First-principles data

Formula  Symmetry  Case  Method  Remark  Result
NiFe  R-3m  -  PET-OMat-S (machine-learned potential)  -  formation energy -0.01 eV/atom
GeBi2Sb2Te7  P-3m1, no. 164  uniaxially strained by -3% along [11-20]  DFT-LDA  -  mean atomic volume 30.7 Å3/atom
TaTeSe  -  2D form, uniaxially strained in-plane by +0.8%, normal to a shortest lattice vector  PET-MAD-S 1.6 (machine-learned potential)  -  strain energy 0.416 meV/atom; uniaxial stress (tension positive) 0.460 N/m
ordered Sc0.5Al0.5N  Pna2_1, no. 33  -  DFT (PBE)  -  ΔE relative to R-3m -13.66 meV/atom
TiSi6C7  R3m, no. 160  biaxially strained by +1.5% in the (0001) plane  GFN1-xTB (tight binding)  -  calculated E_g^dir 0.871 eV
AuAg2Sn3  Cmmm, no. 65  -  PBE+D3(BJ)  -  mean atomic volume 21.7 Å3/atom
PbHf3C2Ge2  Cmm2  -  DFT (PBE)  -  DOS within ~0.2 eV of E_F 0.603 states/eV per atom
TaTiCrC  P-3m1, no. 164  -  DFT (PBE)  -  mean atomic volume 13.1 Å3/atom
Cd2Hg2ZnTe5  Imm2, no. 44  -  DFT-LDA  -  formation energy -0.20 eV/atom
MnFePt3Ni3  Pmm2, no. 25  -  DFT (PBEsol)  -  density 14.23 g/cm³; nearest-neighbor distance averaged over all atoms 2.574 Å; lattice parameter a 3.736 Å; b 3.754 Å; c lattice constant 7.255 Å; mean distance between the platinum site and the 12 closest atoms 2.628 Å
Ge2SbGaSe5  P3m1, no. 156  -  DFT-LDA  -  mean atomic volume 22.1 Å3/atom
CoNi2Al  R3m, no. 160  -  EAM (force field)  doubtful: it relaxed to a cell whose proportions differ from the given one's by over 8%  G_Hill 45.40 GPa; Hill-averaged Young's modulus 120.6 GPa; elastic modulus C11 198.2 GPa; elastic modulus C12 88.45 GPa; elastic modulus C13 68.91 GPa; elastic modulus C33 205.8 GPa